Formula  Space group  System  Theory  Remark  Result  experiment
Mo2Si3Ti3  Amm2, no. 38  neutral vacant Ti site (8-fold site), supercell of 32 atoms  hybrid DFT (HSE06)  -  density of states within about 0.4 eV of the Fermi level 0.508 states/eV per atom  -
Co2FeNi4  Cm, no. 8  -  DFT (PBEsol)  -  density of states within about 0.4 eV of the Fermi level 1.164 states/eV per atom; spin polarisation near the Fermi level -56.75 %; largest spin moment on one atom 2.425 μB  -
AgAuMgPt  P2/m, no. 10  -  DFT (r2SCAN)  doubtful  density of states within about 0.4 eV of the Fermi level 0.343 states/eV per atom  -
Al6CuTi7  P2/m, no. 10  neutral vacant Al site (site 3 of 3), supercell of 28 atoms  r2SCAN+rVV10  -  density of states within about 0.4 eV of the Fermi level 0.902 states/eV per atom  -
Pd5SeSn  P4/mmm, no. 123  -  DFT (LDA)  -  density of states within about 0.4 eV of the Fermi level 0.587 states/eV per atom  -
IrNi2Rh  I-4m2, no. 119  Pd substituting for Rh, substituted fraction x = 1/9  hybrid DFT (HSE06)  -  density of states within about 0.4 eV of the Fermi level 0.792 states/eV per atom  -
Al2Pd5U  Fmmm, no. 69  neutral H interstitial, supercell of 32 atoms  DFT (PBEsol)  -  density of states within about 0.4 eV of the Fermi level 0.979 states/eV per atom; spin polarisation near the Fermi level 72.26 %; net spin moment of the cell 8.65 μB; largest spin moment on one atom 1.884 μB  -
Ca3Ge6NiPd2Pt3  F222, no. 22  -  DFT (r2SCAN)  -  density of states within about 0.4 eV of the Fermi level 0.492 states/eV per atom  -
Ga6Ni5  C2/m, no. 12  neutral vacant Ni site (site 2 of 3), supercell of 33 atoms  DFT (LDA)  -  density of states within about 0.4 eV of the Fermi level 0.424 states/eV per atom  -
corundum-type Ti2O3  R-3c  -  HISS  -  density of states within about 0.4 eV of the Fermi level 0.017 states/eV per atom  -
Cu8In3Sn  Cm, no. 8  neutral vacant In site (next to 12 Cu, 1 In and 3 Sn), supercell of 36 atoms  BEEF-vdW  -  density of states within about 0.4 eV of the Fermi level 0.303 states/eV per atom  -
GaN2NiTi4  P-6m2, no. 187  In substituting for Ga, substituted fraction x = 1/4  DFT (LDA)  -  density of states within about 0.4 eV of the Fermi level 0.652 states/eV per atom  -
AgAl4Cu2  I4mm, no. 107  Zn substituting for Cu (next to 8 Al and 4 Cu), substituted fraction x = 1/10  DFT (LDA)  -  density of states within about 0.4 eV of the Fermi level 0.343 states/eV per atom  -
Pt5Au4  I4/mmm  neutral Pt vacancy (next to 6 Au and 6 Pt), 27-atom cell  hybrid DFT (HSE06)  -  density of states within about 0.4 eV of the Fermi level 0.598 states/eV per atom  -
Co7Ge6Ti4  Im-3m, no. 229  Ga substituting for Ge, substituted fraction x = 1/12  HISS  -  density of states within about 0.4 eV of the Fermi level 0.550 states/eV per atom  -
Pt7Ag5  P2/m  -  r2SCAN+D3(BJ)  -  density of states within about 0.4 eV of the Fermi level 0.778 states/eV per atom  -
β-MoGe2  I4/mmm  Ta substituting for Mo, 1 in 9  r2SCAN+rVV10  -  density of states within about 0.4 eV of the Fermi level 0.248 states/eV per atom  -
SnTiV2  P42/mmc, no. 131  neutral antisite vanadium on the Ti sublattice, supercell of 32 atoms  OFR2  -  density of states within about 0.4 eV of the Fermi level 1.335 states/eV per atom  -
C7TiZr6  C2/m, no. 12  -  r2SCAN+SOC  -  density of states within about 0.4 eV of the Fermi level 0.143 states/eV per atom  -
AlCa2Rh4Si3  P-4m2, no. 115  -  rev-vdW-DF2  -  density of states within about 0.4 eV of the Fermi level 0.434 states/eV per atom  -
As2Np  P4/nmm, no. 129  -  PBEsol+SOC  -  density of states within about 0.4 eV of the Fermi level 1.506 states/eV per atom; largest spin moment on one atom 2.459 μB; largest orbital moment on one atom, in size 2.899 μB  ordered moment 1.45 μB (ZrSiS type, for Np)
CuF3Tl  I4/mcm, no. 140  -  DFT (r2SCAN)  -  density of states within about 0.4 eV of the Fermi level 0.269 states/eV per atom  -
CCrN2Ti2  I4mm, no. 107  neutral vacant N site (next to 1 Cr and 5 Ti), supercell of 30 atoms  DFT (PBEsol)  not the ground state  density of states within about 0.4 eV of the Fermi level 0.426 states/eV per atom; spin polarisation near the Fermi level 21.29 %; net spin moment of the cell 10.78 μB; largest spin moment on one atom 1.939 μB  -
Ag7Ni  Fm-3m, no. 225  Cd substituting for Ag (next to 12 Ag), substituted fraction x = 1/28  r2SCAN+rVV10  -  density of states within about 0.4 eV of the Fermi level 0.334 states/eV per atom  -